With SevenNet-l3i5 (machine-learned potential), we obtain for the (11-20) surface of hcp Ir (space group P63/mmc) (5.5 Å film) a specific surface energy of 2.5 J/m2.
With DFT-PBEsol, we obtain for the (10-10) facet of InGa5N6 (space group P31m) (d_slab = 4.9 Å) a specific surface energy of 1.9 J/m2.
Calculations on the (110) facet of ordered Ge0.5Si0.5O2 (space group C2221) (d_slab = 15.0 Å) with SevenNet-l3i5 (machine-learned potential) yield a specific surface energy of 0.9 J/m2.
With AM05, we obtain for the (0001) surface of dhcp La (space group P63/mmc) (6.1 Å film) a specific surface energy of 0.9 J/m2.
Calculations on the (110) facet of CsCl-type CoGa (d_slab = 6.1 Å) with DFT-PBEsol (remark: doubtful: it includes the strain energy of another functional's geometry) yield a specific surface energy of 1.9 J/m2.
With DFT-PBE, we obtain for the (100) surface of GeSc2S4 (space group I-4m2) (7.8 Å film) (remark: doubtful: it includes the strain energy of another functional's geometry) a specific surface energy of 0.3 J/m2.
Calculations on the (0001) facet of Pt2Bi3Sb (space group R-3) (d_slab = 7.9 Å) with DFT (r2SCAN) (remark: doubtful: it includes the strain energy of another functional's geometry) yield a specific surface energy of 0.6 J/m2.
Calculations on the (010) facet of güggenite (MgCu2O3) (d_slab = 19.0 Å) with DFT-PBE yield a specific surface energy of 1.2 J/m2.
Calculations on the (001) facet of tetragonal WSi2 (space group I4/mmm) (d_slab = 15.7 Å) with CHGNet 0.3.0 (machine-learned potential) yield a specific surface energy of 0.6 J/m2.
With DFT (LDA), we obtain for the (001) facet of PdAu4 (space group C2/m) (d_slab = 18.0 Å) (remark: doubtful: it includes the strain energy of another functional's geometry) a specific surface energy of 1.4 J/m2.
Calculations on the (110) facet of pyrite-type NiS2 (d_slab = 3.9 Å) with PET-OMat-S (machine-learned potential) yield a specific surface energy of 0.5 J/m2.
With DFT (LDA), we obtain for the (11-20) surface of CdZnTe2 (space group P3m1) (13.3 Å film) (remark: doubtful: it includes the strain energy of another functional's geometry) a specific surface energy of 0.3 J/m2.
With PET-OMat-S (machine-learned potential), we obtain for the (100) facet of ordered PtGe0.5Si0.5 (space group Pmma) (d_slab = 4.9 Å) a specific surface energy of 0.5 J/m2.
With DFT-PBE, we obtain for the (100) facet of PtNiAl2 (space group Pmn21) (d_slab = 6.2 Å) a specific surface energy of 1.6 J/m2.
With MACE-MPA-0 (machine-learned potential), we obtain for the (100) facet of Cu3In2AlO6 (space group C2/m) (d_slab = 5.1 Å) a specific surface energy of 1.3 J/m2.
Calculations on the (001) facet of rock salt MgS (d_slab = 7.8 Å) with DFT-PBE (remark: doubtful: it includes the strain energy of another functional's geometry) yield a specific surface energy of 0.4 J/m2.
With DFT-PBE, we obtain for the (11-20) facet of BaSb2O6 (space group P-31m) (d_slab = 10.8 Å) a specific surface energy of 0.9 J/m2.
With EAM (force field), we obtain for the (101) facet of B11 TiCu (d_slab = 8.3 Å) a specific surface energy of 1.6 J/m2.
With MACE-MPA-0 (machine-learned potential), we obtain for the (100) surface of MgSiO3 (space group C2/m) (18.8 Å film) a specific surface energy of 0.2 J/m2.
Calculations on the (110) facet of LiNiCdIn (space group F-43m) (d_slab = 9.0 Å) with DFT-PBE yield a specific surface energy of 0.8 J/m2.
With DFT-PBEsol, we obtain for the (001) surface of PtPdTe4 (space group P21/c) (13.3 Å film) a specific surface energy of 0.4 J/m2.
With DFT (r2SCAN), we obtain for the (010) surface of TiSiO4 (space group Cmmm) (9.4 Å film) a specific surface energy of 1.4 J/m2.
In experiments on TiO2 (brookite, Pbca), the mean surface energy is 1 J/m² (calorimetry). Calculations on the (010) facet of brookite (TiO2) (d_slab = 4.6 Å) with Buckingham (force field) yield a specific surface energy of 2.1 J/m2.
Calculations on the (110) facet of ordered W0.2Mo0.8 (space group I4/m) (d_slab = 14.8 Å) with PET-MAD-S 1.6 (machine-learned potential) yield a specific surface energy of 3.2 J/m2.